DFT results

Calculations on NiRh2Y3 [P4/mmm] with r2SCAN meta-GGA yield a per-atom electron population of the occupied Y(4d) states of 2.1, an occupied Y 4d band center relative to the Fermi level of -2.45 eV, a per-atom electron population of the occupied Ni(3d) states of 8.9, an occupied Ni 3d band center relative to the Fermi level of -1.79 eV, a per-atom electron population of the occupied Rh(4d) states of 8.4 and an occupied Rh 4d band center relative to the Fermi level of -2.52 eV.

Calculations on BaGeIrSn2 [I4mm] with r2SCAN meta-GGA yield a per-atom electron population of the occupied Sn(5p) states of 2.7, an occupied Sn 5p band center relative to the Fermi level of -2.98 eV, a per-atom electron population of the occupied Ge(4s) states of 1.6, an occupied Ge 4s band center relative to the Fermi level of -8.23 eV, a per-atom electron population of the occupied Ge(4p) states of 2.9 and an occupied Ge 4p band center relative to the Fermi level of -2.69 eV.

Calculations on Ca5Rh [C2/m] with r2SCAN meta-GGA yield a per-atom electron population of the occupied Rh(4d) states of 9.1 and an occupied Rh 4d band center relative to the Fermi level of -1.79 eV.

With r2SCAN meta-GGA, we obtain for ScCu8Ga3 [P3m1] a per-atom electron population of the occupied Ga(4p) states of 2.6 and an occupied Ga 4p band center relative to the Fermi level of -3.78 eV.

Calculations on Cu2GaSc [P63/mmc] with r2SCAN meta-GGA yield a per-atom electron population of the occupied Sc(3d) states of 1.9, an occupied Sc 3d band center relative to the Fermi level of -2.18 eV, a per-atom electron population of the occupied Cu(3d) states of 9.7, an occupied Cu 3d band center relative to the Fermi level of -3.54 eV, a per-atom electron population of the occupied Ga(4s) states of 1.3 and an occupied Ga 4s band center relative to the Fermi level of -6.92 eV.

Calculations on Fe3PdRh2 [P4/mmm] with r2SCAN meta-GGA yield a per-atom electron population of the occupied Fe(3d) states of 6.4, an occupied Fe 3d band center relative to the Fermi level of -3.82 eV, a per-atom electron population of the occupied Rh(4d) states of 8.4, an occupied Rh 4d band center relative to the Fermi level of -3.09 eV, a per-atom electron population of the occupied Pd(4d) states of 9.4 and an occupied Pd 4d band center relative to the Fermi level of -3.61 eV.

Calculations on GaRu4V3 [Pmmm] with r2SCAN meta-GGA yield a per-atom electron population of the occupied V(3d) states of 3.7, an occupied V 3d band center relative to the Fermi level of -2.87 eV, a per-atom electron population of the occupied Ru(4d) states of 7.3, an occupied Ru 4d band center relative to the Fermi level of -3.41 eV, a per-atom electron population of the occupied Ga(4s) states of 1.0 and an occupied Ga 4s band center relative to the Fermi level of -8.05 eV.

Calculations on Ga4GeS7 [Pc] with r2SCAN meta-GGA yield a per-atom electron population of the occupied S(3p) states of 4.5 and a centroid of the occupied S 3p PDOS (E_VBM = 0) of -2.47 eV.

Calculations on CoNi3Si4Y2 [P-4m2] with r2SCAN meta-GGA yield a per-atom electron population of the occupied Si(3p) states of 3.0 and an occupied Si 3p band center relative to the Fermi level of -3.69 eV.

Calculations on GaIr5V4 [P4/mmm] with r2SCAN meta-GGA yield a per-atom electron population of the occupied Ga(4p) states of 2.3 and an occupied Ga 4p band center relative to the Fermi level of -5.19 eV.

With r²SCAN+rVV10, we obtain for Am2Bi [I4/mmm] a per-atom electron population of the occupied Am(6d) states of 1.8, a per-atom electron population of the occupied Am(5f) states of 6.7, an occupied Am 5f band center relative to the Fermi level of -0.79 eV, a per-atom electron population of the occupied Bi(6s) states of 1.4, an occupied Bi 6s band center relative to the Fermi level of -10.83 eV and a per-atom electron population of the occupied Bi(6p) states of 3.4.

With r2SCAN meta-GGA, we obtain for Fe3Ga4V9 [Pm] a per-atom electron population of the occupied V(3d) states of 4.0, an occupied V 3d band center relative to the Fermi level of -1.65 eV, a per-atom electron population of the occupied Fe(3d) states of 6.8, an occupied Fe 3d band center relative to the Fermi level of -2.51 eV, a per-atom electron population of the occupied Ga(4s) states of 1.2 and an occupied Ga 4s band center relative to the Fermi level of -7.47 eV.

With r2SCAN meta-GGA, we obtain for chalcopyrite Ga0.5Al0.5P a per-atom electron population of the occupied Ga(4s) states of 1.0, a centroid of the occupied Ga 4s PDOS (E_VBM = 0) of -6.98 eV, a per-atom electron population of the occupied Ga(4p) states of 1.9, a per-atom electron population of the occupied Al(3p) states of 1.7, a per-atom electron population of the occupied P(3p) states of 3.9 and a centroid of the occupied P 3p PDOS (E_VBM = 0) of -2.72 eV.

Calculations on ThSi2-type PuSi2 with r2SCAN meta-GGA yield a per-atom electron population of the occupied Pu(6d) states of 2.6, an occupied Pu 6d band center relative to the Fermi level of -3.59 eV, a per-atom electron population of the occupied Pu(5f) states of 5.5, an occupied Pu 5f band center relative to the Fermi level of -0.85 eV, a per-atom electron population of the occupied Si(3p) states of 2.6 and an occupied Si 3p band center relative to the Fermi level of -4.06 eV.

With r²SCAN+rVV10, we obtain for Br5FRb6 [C2/m] a per-atom electron population of the occupied Rb(4p) states of 6.0, a centroid of the occupied Rb 4p PDOS (E_VBM = 0) of -8.82 eV, a per-atom electron population of the occupied Br(4p) states of 5.8, a centroid of the occupied Br 4p PDOS (E_VBM = 0) of -0.47 eV, a per-atom electron population of the occupied F(2p) states of 5.8 and a centroid of the occupied F 2p PDOS (E_VBM = 0) of -1.22 eV.

Calculations on Ir2PtRh2 [P-3m1] with r2SCAN meta-GGA yield a per-atom electron population of the occupied Rh(4d) states of 8.2, an occupied Rh 4d band center relative to the Fermi level of -3.07 eV, a per-atom electron population of the occupied Ir(5d) states of 7.8, an occupied Ir 5d band center relative to the Fermi level of -4.08 eV, a per-atom electron population of the occupied Pt(5d) states of 8.9 and an occupied Pt 5d band center relative to the Fermi level of -3.84 eV.

Calculations on CaB3O4(OH)3·H2O [P21/c] with r2SCAN meta-GGA yield a per-atom electron population of the occupied H(1s) states of 0.4, a centroid of the occupied H 1s PDOS (E_VBM = 0) of -6.32 eV, a per-atom electron population of the occupied B(2p) states of 1.1, a centroid of the occupied B 2p PDOS (E_VBM = 0) of -5.17 eV, a per-atom electron population of the occupied O(2p) states of 5.0 and a centroid of the occupied O 2p PDOS (E_VBM = 0) of -3.05 eV.

With r2SCAN meta-GGA, we obtain for K3La2O6Tl [C2/m] a per-atom electron population of the occupied La(5d) states of 1.2, a centroid of the occupied La 5d PDOS (E_VBM = 0) of -1.53 eV, a per-atom electron population of the occupied La(4f) states of 0.2, a centroid of the occupied La 4f PDOS (E_VBM = 0) of -0.60 eV, a per-atom electron population of the occupied O(2p) states of 4.9 and a centroid of the occupied O 2p PDOS (E_VBM = 0) of -0.92 eV.

Calculations on BaMo4O16Yb2 [C2/c] with r2SCAN meta-GGA yield a per-atom electron population of the occupied Ba(5p) states of 5.9, a centroid of the occupied Ba 5p PDOS (E_VBM = 0) of -9.83 eV, a per-atom electron population of the occupied Yb(5d) states of 1.1, a centroid of the occupied Yb 5d PDOS (E_VBM = 0) of -3.30 eV, a per-atom electron population of the occupied Yb(4f) states of 13 and a centroid of the occupied Yb 4f PDOS (E_VBM = 0) of -1.46 eV.

With r2SCAN meta-GGA, we obtain for Zr2TiNi4As4 [Pm] a per-atom electron population of the occupied Zr(4d) states of 3.2, an occupied Zr 4d band center relative to the Fermi level of -3.12 eV, a per-atom electron population of the occupied Ti(3d) states of 2.9, an occupied Ti 3d band center relative to the Fermi level of -2.26 eV, a per-atom electron population of the occupied Ni(3d) states of 8.9 and an occupied Ni 3d band center relative to the Fermi level of -2.29 eV.

With r2SCAN meta-GGA, we obtain for Al16Co3Hf4 [P4/mmm] a per-atom electron population of the occupied Hf(5d) states of 3.4, an occupied Hf 5d band center relative to the Fermi level of -3.01 eV, a per-atom electron population of the occupied Co(3d) states of 8.2, an occupied Co 3d band center relative to the Fermi level of -2.22 eV, a per-atom electron population of the occupied Al(3p) states of 2.2 and an occupied Al 3p band center relative to the Fermi level of -4.14 eV.

Calculations on As2Au3Na2Tl [R-3m] with r2SCAN meta-GGA yield a per-atom electron population of the occupied Au(5d) states of 9.7, an occupied Au 5d band center relative to the Fermi level of -4.28 eV, a per-atom electron population of the occupied Tl(6s) states of 1.9, an occupied Tl 6s band center relative to the Fermi level of -5.47 eV, a per-atom electron population of the occupied Tl(6p) states of 1.2 and an occupied Tl 6p band center relative to the Fermi level of -2.97 eV.

With r2SCAN meta-GGA, we obtain for InMn2Pd3 [Cmmm] a per-atom electron population of the occupied Mn(3d) states of 5.4, an occupied Mn 3d band center relative to the Fermi level of -3.63 eV, a per-atom electron population of the occupied Pd(4d) states of 9.4, an occupied Pd 4d band center relative to the Fermi level of -3.53 eV, a per-atom electron population of the occupied In(5s) states of 1.2 and an occupied In 5s band center relative to the Fermi level of -6.43 eV.

With r2SCAN meta-GGA, we obtain for Rh5Y6Zn [Immm] a per-atom electron population of the occupied Y(4d) states of 2.1, an occupied Y 4d band center relative to the Fermi level of -2.36 eV, a per-atom electron population of the occupied Rh(4d) states of 8.4, an occupied Rh 4d band center relative to the Fermi level of -2.41 eV, a per-atom electron population of the occupied Zn(3d) states of 9.9 and an occupied Zn 3d band center relative to the Fermi level of -7.50 eV.